{"formula": "Hf₂Ti₂CN₃", "sg": "R3m, rhombohedral", "case": "Zr dopant on a Hf site (next to 6 N), 25% Zr", "xc": "SCAN", "density of states N(E) averaged over approximately EF ± 0.4 eV [states/eV per atom]": 0.329}
{"formula": "Ba₃TaTi₂O₉", "sg": "P-3m1, trigonal", "case": "As dopant on an O site (next to 2 Ti), 1 in 18", "xc": "GGA-PBE", "density of states N(E) averaged over approximately EF ± 0.4 eV [states/eV per atom]": 0.166}
{"formula": "fcc Ir", "sg": "Fm-3m, cubic", "case": "neutral vacancy, 27-atom cell", "xc": "DFT-LDA", "density of states N(E) averaged over approximately EF ± 0.4 eV [states/eV per atom]": 0.984}
{"formula": "LiNb₂O₅", "sg": "Pmmn, orthorhombic", "xc": "GGA-PBE", "density of states N(E) averaged over approximately EF ± 0.4 eV [states/eV per atom]": 0.126}
{"formula": "Ga3Al3N5P", "sg": "P3m1", "case": "C substituting for N (site 3 of 5), 1 in 15", "xc": "GGA-PBEsol", "density of states N(E) averaged over approximately EF ± 0.4 eV [states/eV per atom]": 0.039}
{"formula": "LuPd3", "sg": "Pm-3m", "xc": "GGA-PBEsol", "remark": "doubtful", "density of states N(E) averaged over approximately EF ± 0.4 eV [states/eV per atom]": 0.530}
{"formula": "LaIrSi₃", "sg": "I4mm, tetragonal", "case": "neutral Ir antisite on the Si site (5-fold site), 25-atom cell", "xc": "optB88-vdW", "density of states N(E) averaged over approximately EF ± 0.4 eV [states/eV per atom]": 0.351}
{"formula": "Th₃Al₂", "sg": "P4/mbm, tetragonal", "xc": "r²SCAN+SOC", "density of states N(E) averaged over approximately EF ± 0.4 eV [states/eV per atom]": 1.012}
{"formula": "NbMoS₂Se₂", "sg": "P3m1, trigonal", "case": "neutral F in an interstitial position, under -0.8% of biaxial strain in the (0001) plane, 24-atom cell", "xc": "GFN1-xTB (tight binding)", "density of states N(E) averaged over approximately EF ± 0.4 eV [states/eV per atom]": 0.344}
{"formula": "tetragonal BaFe₂As₂", "sg": "I4/mmm, tetragonal", "xc": "vdW-DF-cx", "remark": "doubtful", "density of states N(E) averaged over approximately EF ± 0.4 eV [states/eV per atom]": 0.801}
{"formula": "NbSiC2", "sg": "P63mc", "xc": "GGA-PBEsol", "density of states N(E) averaged over approximately EF ± 0.4 eV [states/eV per atom]": 0.402}
{"formula": "LiTi3S6", "sg": "P-3m1", "case": "Zr substituting for Ti (site 1 of 2), 1 in 12", "xc": "DFT-LDA", "density of states N(E) averaged over approximately EF ± 0.4 eV [states/eV per atom]": 0.357}